DFT results

## NiRhSrSb₂ (P4/nmm), (100) surface, slab thickness = 4.5 Å
HLE17 results
D(E) averaged from about 0.2 eV below to about 0.2 eV above E_F: 0.871 states/eV per atom

## Co₄NbTi₅ (P4/mmm), (110) surface, slab thickness = 6.3 Å
BEEF-vdW results
D(E) averaged from about 0.2 eV below to about 0.2 eV above E_F: 0.960 states/eV per atom
near-E_F spin polarization: 12.36 %
maximum spin magnetic moment on a single atom: 0.588 Bohr magnetons

## GeSi8C (R3m), (11-20) surface, 7.4 Å film
mBEEF results
D(E) averaged from about 0.2 eV below to about 0.2 eV above E_F: 0.175 states/eV per atom

## rock salt ThC, (001) surface, slab thickness = 13.2 Å
r2SCAN+SOC results
D(E) averaged from about 0.2 eV below to about 0.2 eV above E_F: 0.336 states/eV per atom